{"compound": "reaction Al(CH3CH(CH2)CH3)2(CH3)* → Al(CH3CH(CH2)CH3)(CH3)* + CH3CH(CH2)CH3* on Al-terminated Al3Ta(110)", "method": "r2SCAN+rVV10//rev-vdW-DF2", "remark": "the same calculation in rev-vdW-DF2 missed its lab check; the saddle has no imaginary mode on a rigid slab; the path may not begin at the reactant's pose", "energy of the transition state relative to the gas-phase reactant [eV]": -1.35}
{"compound": "gas-phase reaction Br2 → 2 Br", "method": "a collision-limit estimate on CCSD(T)//PBE0-D3(BJ) with Lindemann falloff", "remark": "not checked against measurements", "log10 of an upper bound on the rate constant in s⁻¹ (300 °C, in 100 Pa of N2)": -9.2}
{"compound": "aqueous SiF3-CH2SiH3 + H3O⁺ acid hydrolysis reaction (Si–C cleavage, cluster model of SiC or SiCO)", "system": "3 additional explicit H₂O, etchant at 1 mol L⁻¹, associative reaction path", "method": "DLPNO-CCSD(T)/CBS//B3LYP-D4 plus ωB97M-V/SMD solvation", "remark": "this method missed its lab check; in ωB97M-V/SMD it lies below a neighboring minimum, so is no barrier from that side; the vibrations don't confirm a saddle; probably too high, as the hydronium must stay beside the bond", "Gibbs energy of the first transition state relative to the separated reactants (Si-O forms, 25 °C) [kJ/mol]": 65.8}
{"compound": "the aqueous conversion of [ZnCl2(OH)(H2O)]⁻ (tetrahedral, singlet) to [ZnCl2(OH)]⁻ (trigonal planar, singlet)", "system": "balanced by liquid water", "method": "LC-ωPBE-D3(BJ)/SMD//B3LYP-D4 with no outer waters", "remark": "not checked against measurements", "standard Gibbs energy change at 25 °C [kJ/mol]": 11.6}
{"compound": "gaseous MoMe(CO)", "system": "name: carbonyl(methyl)molybdenum", "method": "PBE0-D3(BJ)//ωB97X-D3(BJ)", "remark": "not checked against measurements", "vertical ionization energy [eV]": 7.72, "adiabatic ionization energy [eV]": 6.89}
{"compound": "β-Si3N4", "system": "pair made of an O interstitial and a H interstitial (O_i–H_i), charge 0, spin 1/2, about C1 symmetry, nucleus: O with 1 H at 0.97 Å, part of the defect and with the most spin", "method": "PBEsol on HSE06 geometries", "remark": "this charge is never the stable one", "isotropic ¹⁷O hyperfine coupling a [MHz]": -34.9, "axial ¹⁷O hyperfine coupling b (A∥ = a + 2b) [MHz]": -88.7, "quadrupole coupling eQVzz/h of ¹⁷O [MHz]": 9.06, "net spin on the atom (in its Voronoi cell) [electrons]": 0.512}
{"compound": "(111)-oriented CoSi2 with a bare surface ending in the atomic planes Si, Co, Si", "system": "Cl atom (bonded to Al, and to Si of the surface; one of 2 alike) of intact adsorbed AlCl3, 0.91 nm⁻² coverage", "method": "PBEsol ΔSCF on r2SCAN+rVV10 geometries", "remark": "its lab check passed, but had no case like this", "core-level Cl 2p3/2 binding energy (from the Fermi level, calibrated to one measured line) [eV]": 199.06}
{"compound": "clean ruthenium (0001) surface", "system": "reaction [C5H6O2]H* + Hf(MeCp)2Me(OMe) → [C5H6O2]Hf(MeCp)2(OMe)* + CH4 (Hf(MeCp)2Me(OMe) = methoxo(methyl)bis(methylcyclopentadienyl)hafnium) at a full inhibitor layer of acetylacetone (enol) (bound by Hacac → C5H7O2* + ½ H2; 2.5 per nm²), less one molecule per cell,, lateral cell area 1.57 nm², under 10 Pa of gas", "method": "transition-state theory on optB88-vdW//r2SCAN+rVV10", "remark": "not checked against measurements; with estimated vibrations", "log10 of the rate constant of the reaction from the adsorbed state in s⁻¹ (250 °C)": -2.1}
{"compound": "monoclinic Ga2O3", "system": "Te substituting for O (Te_O), O site type: 3 × Ga at mean 1.91 Å, spin polarization 1 μB at q = +5 and 0 μB at q = +4", "method": "HISS", "remark": "it has rearranged away from the named sites; one charge is never the lowest (negative U); the same atoms are lower as another defect; an unsure charge correction; the host also self-traps holes; such barriers missed their lab check, and real ones can be far lower", "classical capture barrier from the configuration-coordinate curves (hole capture at charge +4) [eV]": 0.00, "Marcus capture barrier (hole capture at charge +4) [eV]": 0.00}
{"compound": "isolated neutral Sn–Cs atom pair", "system": "lowest potential curve found, separated-atom asymptote set to zero", "method": "scalar-relativistic ωB97M-V", "remark": "not checked against measurements", "interaction energy (0.8 Å apart) [eV]": 778.7, "interaction energy (0.9 Å apart) [eV]": 496.6, "interaction energy (1 Å apart) [eV]": 319.3, "interaction energy (1.1 Å apart) [eV]": 210.0, "interaction energy (1.2 Å apart) [eV]": 142.0, "interaction energy (1.3 Å apart) [eV]": 98.27}
{"compound": "gold cluster (n = 6) on a monolayer WS2 support", "system": "unreacted with the surface", "method": "PBEsol", "remark": "the same calculation in r2SCAN+rVV10 missed its lab check; the flat form isn't level", "energy of the heaped or upright form less the flat-lying form [eV]": -0.38}
{"compound": "gas-phase reaction [InMe3]2 → 2 InMe3", "method": "ωB97M-V//PBE0-D3(BJ)", "dissociation enthalpy at 298 K [kJ/mol]": 35.7, "Gibbs energy of reaction at 298 K and 1 bar [kJ/mol]": -17, "Gibbs energy of reaction at 500 K and 1 bar [kJ/mol]": -54, "Gibbs energy of reaction at 700 K and 1 bar [kJ/mol]": -90}
{"compound": "gaseous SiF3(SMe)", "system": "name: trifluoro(methanethiolato)silane", "method": "PBE0-D3(BJ)//ωB97X-D3(BJ)", "remark": "not checked against measurements", "vertical ionization energy [eV]": 10.14, "adiabatic ionization energy [eV]": 9.67, "adiabatic electron affinity (the anion is in loosely held pieces) [eV]": 0.68, "anion vertical detachment energy (the anion is in loosely held pieces) [eV]": 4.23}
{"compound": "dehydrated a-SiO2 (strained, exposed Si sites, 1.4 free OH nm⁻²)", "system": "Si atom (in C3H7Cl2Si; bonded to C and 2 Cl, and to O of the surface) of reacted Si(nPr)Cl3 (split into C3H7Cl2Si (on O) and Cl (on Si)), 0.69 nm⁻² coverage", "method": "PBEsol ΔSCF on r2SCAN+rVV10 geometries", "remark": "its lab check passed, but had no case like this; one small patch, and a learned potential made the glass; the surface is metastable, as it has a lower form; other products may be lower", "core-level Si 2p3/2 binding energy (from the vacuum level of the adsorbate-free surface, calibrated to one measured line) [eV]": 108.17, "core-level Si 2p3/2 binding-energy shift (relative to the substrate's own line) [eV]": -0.40}
{"compound": "AlH2(N(CH3)3)(ads) on Cu(111)", "method": "rev-vdW-DF2", "remark": "some starts fell apart, so it may be short-lived", "net Bader charge on the adsorbate [e]": 0.66, "work function change on adsorption (one adsorbate per 0.9 nm²) [eV]": -1.70, "highest harmonic wavenumber of the adsorbate [cm-1]": 3053}
{"compound": "gaseous SnH3F", "system": "name: fluorotrihydridotin", "method": "PBE0-D3(BJ)//ωB97X-D3(BJ)", "remark": "not checked against measurements", "vertical ionization energy [eV]": 11.70, "adiabatic ionization energy (the cation is rearranged) [eV]": 9.05, "adiabatic electron affinity [eV]": 0.26, "anion vertical detachment energy [eV]": 1.85}